compound	system	theory	remark	stable charge with the Fermi level at the VBM of β-Ga2O3 [e]	stable charge state at EF = CBM of β-Ga2O3 [e]
an O vacancy with added H near the interface of amorphous Al2O3 on β-Ga2O3(-201)	3.1 Å into the amorphous Al2O3 from interface 1	HISS	one site in one model; shallow levels aren't counted; the passivant doesn't stay bonded at the defect; includes a wider rearrangement of the stack; its depth differs with its charge	3	1